First-principles data

Q: What does TASK on r²SCAN geometries give for F-substituted rutile GeO₂ (P42/mnm) ([F] = 2.2×10²¹ cm⁻³, 3.12% of O sites) (periodically repeated neutral dopants, lattice constants fixed at the undoped r2SCAN values, no SOC) (remark: not checked against measurements)?
A: The Fermi level relative to the conduction band minimum of the undoped host at the same electron concentration with a jellium background is 1.501 eV.

Q: What does TASK on r²SCAN geometries give for substitutionally Sb-doped MgZnO₂ (Pmc21), Sb_Mg on 3.12% of the Mg sites, 6.6×10²⁰ cm⁻³ (ordered alloy, periodic dopants in charge state q = 0, undoped lattice parameters from r2SCAN, w/o SOC) (remark: not checked against measurements)?
A: The Fermi level relative to the conduction band minimum is 0.498 eV.

Task: estimate the TASK on r²SCAN geometries result for Te-substituted AlP (F-43m, P-site dopant fraction 6.25%, dopant concentration 1.5×10²¹ cm⁻³) (periodically repeated neutral dopants, lattice constants fixed at the undoped r2SCAN values, no SOC) (remark: not checked against measurements).
Answer: EF − EC (rigid-band approximation, undoped host at the same electron concentration) 0.550 eV and N(EF) of the undoped host with rigid bands filled to the same electron concentration 5.1e+21 per eV per cm³

Q: What does r2SCAN give for ZnSe (F-43m) with I replacing 1.56% of the Se atoms (3.4×10²⁰ cm⁻³) (periodically repeated neutral dopants, lattice constants fixed at the undoped r2SCAN values, no SOC) (remark: not checked against measurements)?
A: The Fermi level relative to the conduction band minimum is 0.871 eV.

Task: estimate the TASK on r²SCAN geometries result for CdTe (F-43m) with Al replacing 6.25% of the Cd atoms (9.0×10²⁰ cm⁻³) (ordered neutral dopants, r2SCAN+rVV10 lattice parameters of the pristine host, spin-orbit coupling neglected) (remark: not checked against measurements; the sampled k-points may miss some valleys).
Answer: Fermi level relative to the conduction band minimum of the undoped host at the same electron concentration with a jellium background 1.040 eV

Task: estimate the r2SCAN result for I-substituted ZnTe (F-43m, Te-site dopant fraction 6.25%, dopant concentration 1.1×10²¹ cm⁻³) (ordered neutral dopants, r2SCAN+rVV10 lattice parameters of the pristine host, spin-orbit coupling neglected) (remark: not checked against measurements; the sampled k-points may miss some valleys).
Answer: Fermi level relative to the conduction band minimum of the undoped host at the same electron concentration with a jellium background 0.689 eV

Q: What does LAK on r²SCAN geometries give for substitutionally Al-doped MgZnO₂ (Pmc21, 6.25% of Mg sites, 1.3×10²¹ cm⁻³) (ordered alloy, periodic dopants in charge state q = 0, undoped lattice parameters from r2SCAN, w/o SOC) (remark: not checked against measurements)?
A: The Fermi level relative to the conduction band minimum of the undoped host at the same electron concentration with a jellium background is 1.086 eV.

Task: estimate the HSE06 on r²SCAN+rVV10 geometries result for γ-InSe (R3m) with Si on 6.25% of the In sites (1.1×10²¹ cm⁻³) (bulk layered crystal, periodic array of neutral dopants, site beside 3 Se and 1 In (in its layer's upper half, along z), at the undoped r2SCAN+rVV10 lattice, site symmetry 3m, no spin-orbit coupling) (remark: not checked against measurements; another form is close in energy, and other methods may prefer it; the sampled k-points may miss some valleys).
Answer: Fermi level relative to the conduction band minimum of the undoped host at the same electron concentration with a jellium background 0.896 eV

Task: estimate the r2SCAN result for InSb (F-43m) with Se replacing 1.56% of the Sb atoms (2.3×10²⁰ cm⁻³) (ordered neutral dopants, r2SCAN+rVV10 lattice parameters of the pristine host, spin-orbit coupling neglected) (remark: not checked against measurements; the sampled k-points may miss some valleys).
Answer: Fermi level relative to the conduction band minimum of the undoped host at the same electron concentration with a jellium background 0.841 eV

Q: What does LAK on r²SCAN geometries give for InSb (F-43m) with Te replacing 3.12% of the Sb atoms (4.5×10²⁰ cm⁻³) (ordered neutral dopants, r2SCAN+rVV10 lattice parameters of the pristine host, spin-orbit coupling neglected) (remark: not checked against measurements)?
A: The EF − EC (rigid-band approximation, undoped host at the same electron concentration) is 0.861 eV and the N(EF) of the undoped host with rigid bands filled to the same electron concentration is 2.7e+21 per eV per cm³.

Task: estimate the LAK on r²SCAN geometries result for Zn₂SnO₄ (P₄₁₂₂):Cl_O 3.12%, 1.5×10²¹ cm⁻³ (periodic dopant array (neutral), site among 3 Zn and 1 Sn, lattice not relaxed for doping (undoped r2SCAN), site symmetry 1, without SOC) (remark: not checked against measurements).
Answer: Fermi level relative to the conduction band minimum of the undoped host at the same electron concentration with a jellium background 1.366 eV

Task: estimate the LAK on r²SCAN geometries result for MgZnO2 (Pmc21) with Sb on 6.25% of the Mg sites (1.3×10²¹ cm⁻³) (ordered alloy, periodic array of neutral dopants, at the undoped r2SCAN lattice, site symmetry m, no spin-orbit coupling) (remark: not checked against measurements; another form is close in energy, and other methods may prefer it).
Answer: Fermi level relative to the conduction band minimum of the undoped host at the same electron concentration with a jellium background 1.086 eV